Calculated properties

Crystal  Symmetry  Case  Method  Remark  Phonon frequency f_50 at 50% of the accumulated κ$_{ph}$ [THz]  MFP below which phonons contribute 50% of the lattice thermal conductivity [nm]
ZnInGaO4  R3m  Mn on Zn's site, ordered model, charge +1, 4 unpaired electrons, no free-carrier scattering, 1e20 defects/cm³, 300 K, relaxation-time approximation  HSE06 (partly with r²SCAN force constants) + T-matrix and Boltzmann transport  the same calculation in r2SCAN missed its lab check on dopants that give free carriers; the defect's scattering is probably a little low; leaves out scattering by the defect's spin or reorientation; the real, disordered material conducts heat much less well  1.7  180